Simulation summary

m-HfO₂, Rh at an interstitial site (Rhᵢ), N↑ − N↓ equivalent to 0 μB at q = +1 and 1 μB at q = 0
functional: HSE06
remark: one charge is never the lowest (negative U); a lower electronic state was found; such barriers missed their lab check, and real ones can be far lower
classical electron capture barrier at charge +1 from the configuration coordinate diagram: 0.01 eV
ΔE_b for e⁻ capture (Marcus), initial charge state +1: 0.02 eV